## gas-phase reaction [SiMe2]2 → 2 SiMe2
a collision-limit estimate on ωB97M-V//PBE0-D3(BJ) results
remark: not checked against measurements
log10 of the upper limit to the high-pressure-limit rate constant (s⁻¹) at 200 °C: -3.0
log10 of the upper limit to the high-pressure-limit rate constant (s⁻¹) at 300 °C: 0.9
log10 of the upper limit to the high-pressure-limit rate constant (s⁻¹) at 400 °C: 3.6

## gas-phase reaction RhCp(CO)(NCMe) → RhCp(CO) + MeCN, NCMe: acetonitrile
a collision-limit estimate on PBE0-D3(BJ) results
remark: not checked against measurements; a ground state's spin is unsure
log10 of the upper limit to the high-pressure-limit rate constant (s⁻¹) at 200 °C: 2.4
log10 of the upper limit to the high-pressure-limit rate constant (s⁻¹) at 300 °C: 5.1
log10 of the upper limit to the high-pressure-limit rate constant (s⁻¹) at 400 °C: 6.9